Q: What does r2SCAN give for an O atom (bonded to 3 In and 1 Zn at 2.02 to 2.16 Å) in reduced-density amorphous InGaZnO4 (ρ = 4.75 g cm⁻³) (defect-free, melt-quenched sample 6) (remark: such values missed their lab check; a learned potential made the glass; the sign means little, as η is near 1)?
A: The quadrupole coupling C_Q of ¹⁷O is 1.74 MHz and the field-gradient asymmetry η is 0.97.